Calculated properties

formula  space group  method  rigidity modulus [GPa]  E-modulus [GPa]  observed
AlMoO3  R3c  r2SCAN+U  93  243  -
Na₂BaGa₂O₂N₂  P4₂/m  DFT (r2SCAN)  52  131  -
tantalum tungsten carbide (TaWC₂)  P6̄m2  DFT (r2SCAN)  220  544  -
Be₃GeAs₂Te₂  P4̄m2  DFT (r2SCAN)  50  120  -
mercury cadmium zinc phosphide (Hg₃Cd₂ZnP₁₂)  C222₁  r2SCAN+rVV10  26  65  -
Ca₄ZrTiNb₂O₁₂  P1̄  DFT (r2SCAN)  89  227  -
barium cerium oxide (Ba₂CeO₄)  Pbam  DFT (r2SCAN)  38  100  -
zinc cobalt chromium oxide (ZnCoCr₄O₈)  F4̄3m  r2SCAN+U  77  206  -
CaAl₃(NO₂)F₁₂  R3̄m  r2SCAN+rVV10  37  89  -
magnesium vanadium oxide (MgVO₂)  R3̄m  r2SCAN+U  119  292  -
Ba₃Mg₂As₂F₄  I4/mmm  DFT (r2SCAN)  29  74  -
niobium vanadium oxide (Nb₆V₃O₁₁)  P3̄m1  r2SCAN+U  83  221  -
mercury zinc gold oxide (Hg₃ZnAu₈O₁₆)  C2  r2SCAN+rVV10  42  113  -
tantalum niobium oxide (Ta₆Nb₄O₇)  P4/mmm  DFT (PBEsol)  113  296  -
Fe₄B₆O₁₃  I4̄2m  r2SCAN+U  76  202  -
SmPt₂B₂C  I4/mmm  DFT (r2SCAN)  90  238  -
V2Fe4GeSi  Pmmm  DFT (r2SCAN)  94  238  -
potassium cobalt oxide (KCoO₂)  R3̄m  r2SCAN+U  93  231  -
gallium aluminum fluoride (GaAlF₆)  R32  DFT (r2SCAN)  59  124  -
barium calcium nitride (BaCaN₄)  C2/m  DFT (r2SCAN)  33  86  -
TiO2  C2/m  DFT (r2SCAN)  46  119  TiO2 (rutile, P42/mnm): shear modulus 112.4 GPa (298 K, isotropic average); TiO2 (tetragonal): Young's modulus 283 GPa
SrIn2AsP  P-3m1  r2SCAN+rVV10  36  88  -
Mg2Hf2Te4IBr3  P3m1  r2SCAN+rVV10  15  36  -
Ba3Sc4O9  R-3  DFT (r2SCAN)  67  172  -